1. (2×2)-O/Ru(0001) (0.25 ML, hcp hollow), Zr atom (bonded to 4 Cl, and to O and Ru of the surface) of intact adsorbed ZrCl4, coverage 0.99 × 10¹⁴ cm⁻²: PBEsol ΔSCF on r2SCAN+rVV10 geometries (remark: its lab check passed, but had no case like this; its calibration, in a metal, may not carry over; less sure for a transition metal in a compound) core-level Zr 3d5/2 binding energy (from the Fermi level, calibrated to one measured line) 180.64 eV
2. a-InGaZnO4 (cooling rate 3 K/ps), O atom (bonded to 1 In, 1 Ga and 1 Zn; 3.14 Å from the defect) at an O vacancy holding one H (charge -1; as H on metal; the missing O was bonded to 2 Ga and 1 Zn; nearest metals Ga at 1.6 Å, Zn at 1.7 Å, Ga at 2.1 Å, Ga at 3.1 Å and Zn at 3.5 Å): LAK on r2SCAN geometries (remark: such values missed their lab check; a learned potential made the glass; it may ionize in a larger cell; metals trap two of the electrons, and in HSE06 such forms are almost never as stable as charge +1) quadrupole coupling C_Q of ¹⁷O -3.09 MHz
3. gaseous AlH(NH3), name: amminehydridoaluminium: ωB97M-V//ωB97X-D3(BJ) Al 3s share of the orbital emptied by vertical ionization 40 %, Al 3p share of the orbital emptied by vertical ionization 36 %, H 1s share of the orbital emptied by vertical ionization 18 %, share of the orbital emptied by vertical ionization that lies outside the free atoms' occupied shells 4 %, root-mean-square radius of the orbital emptied by vertical ionization 1.8 Å
4. B-Ta2O5 (C2/c), interstitial Cu: G₀W₀@r2SCAN + r2SCAN relaxation energies (remark: a lower state may be missing; less sure for a partly filled d or f shell; the host's gap is unsure; not converged with the cell's size; not checked against measurements) transition level above valence band (+2/+1) 2.88 eV
5. β-Si3N4 (P63/m), Si on N's site next to interstitial H, charge -1, spin 1/2, on the N site with 3 Si at a mean 1.74 Å, about C1 symmetry, nucleus: Si with 4 N at 1.71 to 1.74 Å, 4.75 Å from the atom with the most spin: PBEsol on HSE06 geometries (remark: this charge is never the stable one; the isotropic part lacks core polarization) isotropic ²⁹Si hyperfine coupling a -26.2 MHz, axial ²⁹Si hyperfine coupling b (A∥ = a + 2b) -1.28 MHz
6. bare, unpassivated NiSi(010) (space group No. 62, Pnma setting, b shortest), O atom (bonded to 2 Si of the surface) of reacted RuO4 (split into O3Ru (on Ni and Si) and O (on Si)), coverage 0.89 × 10¹⁴ cm⁻²: PBEsol ΔSCF on r2SCAN+rVV10 geometries (remark: not checked against measurements; the thin slab distorts; the surface is metastable, as it has a lower form; other products may be lower) core-level O 1s binding-energy shift (relative to O bonded to Ru in gaseous RuO4, after adding the adsorbate-free surface's work function) -3.98 eV
7. one N atom replacing one O atom in amorphous In-Ga-Zn oxide (In:Ga:Zn atomic ratio 1:1:4), O site, first shell in the undefected cell: 2 Ga at 1.84, 1.88 Å + 2 Zn at 2.02, 2.25 Å: HSE06 (relaxed in HSE06) (remark: a learned potential made the glass; not checked against measurements, and a related check on crystals missed; the RPA puts such levels lower in energy; one site in one model; includes a lasting rearrangement of the glass) transition level below conduction band (+1/-1) 0.73 eV
8. two-atom system of uncharged N and Mn in free space, μ < 0 if Mn is δ−, lowest-energy electronic solution found: scalar-relativistic r2SCAN dipole moment (0.125 Å apart) -0.67 D, dipole moment (0.15 Å apart) -0.55 D, dipole moment (0.2 Å apart) -2.81 D, dipole moment (0.25 Å apart) -2.23 D, dipole moment (0.3 Å apart) -2.00 D, dipole moment (0.35 Å apart) -2.09 D
9. AlCu (C2/m), off-center Cl on the Al site, 4i Wyckoff site of Al, closest atom Cu at a distance of 2.50 Å, unit cell with β = 125°: r2SCAN + defect scattering theory (remark: not checked against measurements) residual resistivity in the dilute limit (averaged over directions) 16.7 μΩ cm per at.%, residual resistivity in the dilute limit (along a) 16.0 μΩ cm per at.%, residual resistivity in the dilute limit (along b) 16.2 μΩ cm per at.%, residual resistivity in the dilute limit (along c) 15.0 μΩ cm per at.%
10. the reaction AlHI2* → AlI2* + H* on Al/Ir-terminated IrAl(110): r2SCAN+rVV10//rev-vdW-DF2 (remark: the same calculation in rev-vdW-DF2 missed its lab check; a bond is so stretched that an adsorbate may be little more than its pieces) activation barrier from the adsorbed reactant 0.20 eV
11. reaction TiI4* + SiI3* → TiI3* + SiI4* on Si-terminated TiSi(210) (axes b < c < a): RPBE//rev-vdW-DF2 (remark: an adsorbate has partly split; close to its periodic image, so may depend on the cell's size; a lower path, on which other bonds change too, may exist; a much lower path may exist) activation barrier from the separately adsorbed reactants 1.96 eV
12. methyl-functionalized amorphous SiO2 (model of SiOCH) with 2.8 Si-CH3/nm² and 1.4 OH/nm², (1,3-cyclohexadiene)(p-cymene)ruthenium adsorbed, A = 1.45 nm² per cell: HSE06-D3(BJ)//r2SCAN+rVV10 (remark: not checked against measurements; one patch of a glass that a learned potential made; the slab may have a lower form) molecular adsorption energy (negative if bound) -1.02 eV
13. SiHI* → SiH* + I* on the Si-terminated TaSi2(10-12) surface: harmonic transition-state theory on rev-vdW-DF2 (remark: this method missed its lab check on barriers; the surface itself rearranges) log10 of the backward rate constant in s⁻¹ (300 °C, per site at unit coverages) 3.0
14. gas-phase reaction CH3N(CH3)CH2CHNCH3 → CH3NCHCH2 + N(CH3)2: CCSD(T)//PBE0-D3(BJ) (remark: not checked against measurements) reaction enthalpy at 298 K 283.8 kJ/mol
15. gaseous TaHF, name: fluorohydridotantalum: CCSD(T)//ωB97X-D3(BJ) (remark: not checked against measurements) anion vertical detachment energy 1.27 eV
16. Mo((CH3)3CN)2(N(CH3)2)(NH2) adsorbed on Mo/N-terminated β-Mo2N(001): rev-vdW-DF2 net Bader charge on the adsorbate -1.27 e, work function change on adsorption (one adsorbate per 1.62 nm²) -0.91 eV, highest harmonic wavenumber of the adsorbate 3455 cm-1